Simulation summary

We ran r2SCAN+rVV10 on the band of the symmetric Ge-Si stretch of SiH2 bonded to two Ge (one mode per cell) at the reacting site before the step SiH2* → SiH* + H* (bridging neighbouring atoms of two dimers in one row (Ge and Ge)) on otherwise clean Si(001)-(2×1) surface (cell area 2.4 nm²) (remark: not checked against measurements; less sure, as it couples to atoms that were held) and found that its IR band intensity per simulation cell (electric field along the surface normal) is 0.3 km/mol.
We ran RPBE on Cl at the Σ5 (310)[001] symmetric tilt grain boundary in bcc W (1.26 solute atoms per nm²) (remark: the same calculation in r2SCAN missed its lab check) and found that its segregation energy at the most stable site, relative to the most stable site in bulk W (negative = bound) is -2.06 eV.